am-Al$_{2}$O$_{3}$ with a surface F concentration of 7.2 at./nm², Cl atom (bonded to Si; one of 2 alike) of intact adsorbed SiHCl3, adsorption density 0.90 nm⁻²
functional: r2SCAN ΔSCF on r2SCAN+rVV10 geometries
remark: not checked against measurements; one small patch, and a learned potential made the glass; the surface is metastable, as it has a lower form; at best metastable, as a reacted form is lower
core-level Cl 2p3/2 binding-energy shift (relative to Cl bonded to Si in gaseous SiHCl3): -0.04 eV
initial-state part of the Cl 2p3/2 shift (relative to Cl bonded to Si in gaseous SiHCl3): 0.79 eV
final-state (screening) part of the Cl 2p3/2 shift (relative to Cl bonded to Si in gaseous SiHCl3): -0.83 eV

clean monoclinic HfO$_{2}$(-111) surface, Cl atom (in Cl3Ti; bonded to Ti) of the adsorbed product of the step TiCl3* → TiCl2* + Cl* (earlier: TiCl4 dissociates at its bond to Cl), adsorption density 0.76 nm⁻²
functional: HSE06 ΔSCF on r2SCAN+rVV10 geometries
remark: not checked against measurements; the product may have lower forms
core-level Cl 2p3/2 binding-energy shift (relative to Cl bonded to Ti in gaseous TiCl4): -1.98 eV

ZrO$_{2}$(-111) (monoclinic, hydroxylated, bridging OH at 4.5 nm⁻²), Cl atom (bonded to B; accepting an H bond from O) of intact adsorbed BCl3, adsorption density 0.75 nm⁻²
functional: r2SCAN ΔSCF on r2SCAN+rVV10 geometries
remark: not checked against measurements; a bond of the surface opens
core-level Cl 2p3/2 binding-energy shift (relative to Cl bonded to B in gaseous BCl3): -2.54 eV
initial-state part of the Cl 2p3/2 shift (relative to Cl bonded to B in gaseous BCl3): -0.96 eV
final-state (screening) part of the Cl 2p3/2 shift (relative to Cl bonded to B in gaseous BCl3): -1.58 eV

clean GaN(10-10) surface, Cl atom (bonded to Zr, and to Ga of the surface; one of 4 alike) of intact adsorbed ZrCl4, adsorption density 1.01 nm⁻²
functional: HSE06 ΔSCF on r2SCAN+rVV10 geometries
remark: not checked against measurements
core-level Cl 2p3/2 binding-energy shift (relative to Cl bonded to Zr in gaseous ZrCl4): -1.92 eV

fluorinated ZnO(10-10) surface of wurtzite, 11.9 F per nm², Cl atom (in Cl3Si; bonded to Si; one of 3 alike) of reacted SiCl4 (split into Cl3Si (on O) and Cl (on Zn)), adsorption density 0.75 nm⁻²
functional: PBEsol ΔSCF on r2SCAN+rVV10 geometries
remark: not checked against measurements; the surface is metastable, as it has a lower form; other products may be lower
core-level Cl 2p3/2 binding-energy shift (relative to Cl bonded to Si in gaseous SiCl4): -0.15 eV

silicon (100) surface (2×1) whose dimers each carry one hydrogen atom and one OH group, with all the groups on the same side of the row, Cl atom (in Cl3Sn; bonded to Sn; accepting an H bond from O; one of 3 alike) of reacted SnCl4 (split into Cl3Sn (on Si) and Cl (on Si)), adsorption density 0.85 nm⁻²
functional: HSE06 ΔSCF on r2SCAN+rVV10 geometries
remark: not checked against measurements; the surface is metastable, as it has a lower form; other products may be lower
core-level Cl 2p3/2 binding-energy shift (relative to Cl bonded to Sn in gaseous SnCl4): -2.88 eV

clean Co(0001), Cl atom (bonded to Al, and to 2 Co of the surface) of intact adsorbed AlMe2Cl, adsorption density 1.19 nm⁻²
functional: PBEsol ΔSCF on r2SCAN+rVV10 geometries
remark: not checked against measurements; partly dissociated, with a bond stretched by over 18%; at best metastable, as a reacted form is lower
core-level Cl 2p3/2 binding-energy shift (relative to Cl bonded to Al in gaseous AlMe2Cl, after adding the adsorbate-free surface's work function): -1.47 eV

clean Al(111), Cl atom (bonded to Si) of intact adsorbed SiHCl3, adsorption density 0.91 nm⁻²
functional: r2SCAN ΔSCF on r2SCAN+rVV10 geometries
remark: not checked against measurements; partly dissociated, with a bond stretched by over 18%; at best metastable, as a reacted form is lower; a charge-transfer final state, so the main line may lie higher
core-level Cl 2p3/2 binding-energy shift (relative to Cl bonded to Si in gaseous SiHCl3, after adding the adsorbate-free surface's work function): -3.33 eV
final-state (screening) part of the Cl 2p3/2 shift (relative to Cl bonded to Si in gaseous SiHCl3, after adding the adsorbate-free surface's work function): -2.29 eV